First-principles data

Crystal, Space group, Method, Plasma energy [eV], rms electron group velocity at EF [×10⁵ m/s], Interconnect figure of merit ρλ [×10⁻¹⁶ Ω m²], Plasma frequency along the direction where it is lowest [eV], "ωp,max [eV]", Resistivity–mean free path product along the best axis [×10⁻¹⁶ Ω m²]
ZnIrRhCa2, Imm2, r²SCAN, 4.13, 5.32, 16.7, 2.69, 5.37, 10.4